Simulation summary

Within PW91, an indium substitutional on zirconium (In$_\text{Zr}$) in Sn$_2$ZrTiO$_6$ in No. 160 (1 of 4 replaced) (remark: doubtful: it includes the strain energy of another functional's geometry) is found to have a substitution energy of 6.89 eV. Within DFT (r2SCAN), a titanium substitutional on indium (Ti$_\text{In}$) (4-fold site) in In$_2$CS in No. 156 (biaxially strained by +1% in the ordered crystal's own (0001) plane, 1 out of 18) is found to have a substitution energy of -1.06 eV. A vanadium substitutional on zirconium in AuBe5-type ZrNi$_5$ (1 of 4 replaced) was studied in DFT-PBE, where its substitution energy equals 1.77 eV. Ta substituting for Hf (next to 4 Al, 6 Hf and 2 Zr) in Hf2ZrAl in Pmm2 (1 in 16) was studied in DFT (r2SCAN), where its substitution energy equals 0.36 eV. Within DFT (r2SCAN), a bismuth substitutional on sulfur (Bi$_\text{S}$) in Pb$_2$SSe in No. 166 (1 of 7 replaced) (remark: doubtful: it includes the strain energy of another functional's geometry) is found to have a substitution energy of 2.59 eV. A zinc substitutional on gallium (Zn$_\text{Ga}$) in Cu$_6$GaSn in No. 187 (1 of 6 replaced) was studied in DFT (r2SCAN), where its substitution energy equals 0.13 eV. Within DFT-PBEsol, a germanium substitutional on gallium (Ge$_\text{Ga}$) (site 3 of 6) in Ga$_3$N$_2$P in No. 156 (1 of 18 replaced) is found to have a substitution energy of 1.03 eV. Within DFT (r2SCAN), B substituting for O (4-fold site) in KNb4O5F in P4/mmm (1 in 15) is found to have a substitution energy of 7.66 eV. N substituting for C (next to 4 Ta and 2 V) in VTaC2 in P4/mmm (1 in 16) was studied in DFT-PBEsol (remark: doubtful), where its substitution energy equals -1.44 eV. A scandium substitutional on hafnium (Sc$_\text{Hf}$) in delta-hafnium mononitride (1 of 27 replaced) was studied in PET-OMat-S (machine-learned potential), where its substitution energy equals -0.78 eV. An arsenic substitutional on selenium (As$_\text{Se}$) (next to 3 Mo) in WMoSe$_2$Te$_2$ in No. 156 (1 of 8 replaced) was studied in DFT-PBEsol (remark: doubtful: it includes the strain energy of another functional's geometry), where its substitution energy equals 1.25 eV. An iron substitutional on molybdenum (Fe$_\text{Mo}$) (site 2 of 3) in ZrMo$_3$Te$_8$ in No. 6 (1 of 6 replaced) was studied in MACE-MPA-0 (machine-learned potential) (remark: doubtful: it includes the strain energy of another functional's geometry), where its substitution energy equals 0.79 eV. A phosphorus substitutional on oxygen (P$_\text{O}$) (next to 2 Ti) in Ba$_2$NbTiO$_6$ in No. 123 (1 of 24 replaced) was studied in MACE-MPA-0 (machine-learned potential), where its substitution energy equals 5.98 eV. Within r2SCAN+rVV10, Bi substituting for Si (site 2 of 2) in Pd2Si in P31m (1 in 9) (remark: doubtful: it includes the strain energy of another functional's geometry) is found to have a substitution energy of 3.02 eV. Within DFT (r2SCAN), Se substituting for S (next to 1 Nb and 2 W) in Nb2WMoS8 in Pmm2 (1 in 16) (remark: doubtful: it includes the strain energy of another functional's geometry) is found to have a substitution energy of 0.38 eV. Zn substituting for Li (4-fold site) in LiH2N in C2 (1 in 8) was studied in optB88-vdW, where its substitution energy equals 2.70 eV. Within PET-OMat-S (machine-learned potential), Zr substituting for Ti in Hf2TiC3 in P-3m1 (1 in 4) is found to have a substitution energy of -0.09 eV. Within PET-MAD-S 1.6 (machine-learned potential), an indium substitutional on lead (In$_\text{Pb}$) in PbGeSTe in No. 160 (1 of 7 replaced) is found to have a substitution energy of 0.29 eV. Within DFT-PBE, an iodine substitutional on sulfur (I$_\text{S}$) (site 3 of 3) in aluminium sulphide in No. 9 (1 of 18 replaced) is found to have a substitution energy of 2.41 eV. Within DFT-PBE, a zinc substitutional on aluminum (Zn$_\text{Al}$) in Al$_4$As$_3$P in No. 215 (1 of 16 replaced) is found to have a substitution energy of 1.25 eV. A germanium substitutional on phosphorus (Ge$_\text{P}$) in In$_4$AsP$_3$ in No. 215 (1 of 12 replaced) was studied in PET-OMAD-S (machine-learned potential), where its substitution energy equals 1.17 eV. Within MACE-MPA-0 (machine-learned potential), a phosphorus substitutional on tellurium (P$_\text{Te}$) in Li$_3$SbTe$_4$ in No. 215 (1 of 16 replaced) is found to have a substitution energy of 1.53 eV. A cadmium substitutional on silver (Cd$_\text{Ag}$) in AgCuIn$_4$ in No. 97 (1 of 4 replaced) was studied in DFT-PBEsol, where its substitution energy equals 0.42 eV. A mercury substitutional on indium (Hg$_\text{In}$) in zinc-blende indium(III) phosphide (1 of 16 replaced) was studied in PET-MAD-S 1.6+D3(BJ) (machine-learned potential), where its substitution energy equals 1.28 eV.